Computed values

Within PBEsol, N1 Ti1 (+1% equibiaxial strain in (110)) is found to have a crystal density of 5.430 g/cm^3, a mean nearest-neighbour (NN) spacing of 2.110 Å, a shortest N–X distance (X in the first shell) of 2.110 Å, a largest N–ligand distance in the first coordination shell of 2.126 Å and a lattice strain Δd/d0 of the (110) planes of -0.596 %. When unstrained N1 Ti1 (Fm-3m) is measured, the density is 5.43 g/cm³ (theoretical density). Within PBEsol+D3(BJ), Mg6ZnS7 (space group R-3m) is found to have a hole effective mass mh* harmonically averaged over directions of 0.841 m_0. Within LDA, Ge4SSe2Te (space group Pm) (-3% uniaxial strain along [010], other dimensions held) (remark: doubtful: the gap is so narrow that the bands may be inverted) is found to have an electron effective mass of 0.23 m_0. O6 Pb1 Ru1 Sr2 (space group No. 87) was studied in PBE, where its formation energy from the elements equals -1.76 eV/atom.